Simulation summary

WC-type TaN, (Au(Ta)–V(Ta)) defect complex, lowest-energy structure on the migration pathway by RPBE (remark: a rival form or path lies close; not checked against measurements) → lowest principal elastic dipole moment (positive sign: defect expands the lattice) -15.8 eV, median of the three elastic dipole tensor eigenvalues (positive when the crystal tends to expand) 7.6 eV, elastic dipole tensor, max. principal value (> 0 for expansion) 8.0 eV
adsorbed Si3H8 → adsorbed SiH3SiHSiH3 + adsorbed H on Co/Si-terminated CoSi(100) bearing 3.2 Me-amd ligands per nm², 1.56 nm² cell, Me-amd: N,N'-dimethylacetamidinate by optB88-vdW//rev-vdW-DF2 (remark: the same calculation in rev-vdW-DF2 missed its lab check on clean surfaces' barriers; it may split as it lands; the layer has a lower arrangement that the search missed; the barrier may be far too high, as the path may not begin at the reactant's lowest pose) → energy barrier for the surface reaction from the adsorbed initial state 1.60 eV
gas-phase dissociative ionization e⁻ + CrO2H(NMe2) → CrO2H + NMe2⁺ (rearranged) + 2 e⁻ by B2GP-PLYP-D3(BJ)//ωB97X-D3(BJ) (remark: not checked against measurements; the double hybrid and the other functionals disagree; spin-contaminated) → thermochemical threshold Eth(0 K) 11.69 eV
IrAl [Pm-3m], La migration by the vacancy mechanism, on Ir's site, paired with a vacancy of Ir by RPBE on r²SCAN geometries (remark: the same calculation in r2SCAN missed its lab check; may not be converged with the cell's size; an upper bound) → activation energy of diffusion at a fixed vacancy concentration 2.77 eV
pristine (0001) facet of α-phase Al2O3, Si atom (bonded to 2 H and 2 N, and to O of the surface) of intact adsorbed SiH2(NMe2)2, θ = 0.73 nm⁻² by PBEsol ΔSCF on r²SCAN+rVV10 geometries (remark: not checked against measurements; partly dissociated, with a bond stretched by over 18%; a bond of the surface opens) → core-level Si 2p3/2 binding-energy shift (relative to Si bonded to 2 H and 2 N in gaseous SiH2(NMe2)2) 0.19 eV
MoOCl3(ads) → MoCl3(ads) + O(ads) on Mo(110) at a B precoverage of 23.2 nm⁻², in-plane cell area 1.12 nm² by harmonic transition-state theory on r²SCAN+rVV10//rev-vdW-DF2 (remark: the same calculation in rev-vdW-DF2 missed its lab check on clean surfaces' barriers; the barrier may be too high, as the path starts above the reactants' lowest state; may be too fast, as any rise to the separated fragments isn't counted) → 200 °C forward rate constant, log10(k/s⁻¹) 1.1, 300 °C forward rate constant, log10(k/s⁻¹) 3.4, 400 °C forward rate constant, log10(k/s⁻¹) 5.0, log10 of the reaction probability per gas-surface collision at 300 °C 0.0
HfSiO4 [I41/amd], Sc(Hf) defect, charge 0, spin 1/2, about C1 symmetry, nucleus: O with 1 Si at 1.63 Å, 1 Sc at 2.17 Å and 1 Hf at 2.20 Å, 2.62 Å from the atom with the most spin by DFT-HSE06 (remark: a lower, rearranged state exists) → ¹⁷O isotropic hyperfine coupling constant -6.85 MHz, uniaxial hyperfine constant b of the oxygen-17 nucleus (A∥ = a + 2b) -3.21 MHz, spin-up minus spin-down electron count in the atom's Voronoi cell 0.017 electrons, s-projected spin magnetization within the atom's PAW sphere 0.001 electrons, p-orbital spin population in the atom's PAW sphere 0.015 electrons
HF2⁻-driven aqueous cleavage of the Si-N bond in the Si-rich SiN_x model cluster Si(SiH3)3-NHSiH3, with 3 extra explicit water molecules and 1 M etchant, via an associative route by ωB97M-V/SMD//B3LYP-D4 (remark: this method missed its lab check; no saddle was found, so a constrained structure stands in for it) → G(TS2) − G(separated reactants) for the Si–N bond-breaking step at 25 °C 6.6 kJ mol⁻¹